First-principles data

scalar-relativistic PBE0 predicts that the isolated neutral P–Cl diatomic system (lowest electronic state found, relative to the separated-atom limit) (remark: not checked against measurements) has an interaction energy at a separation of 1.6 Å of -0.218 eV and an interaction energy at a separation of 1.8 Å of -2.912 eV.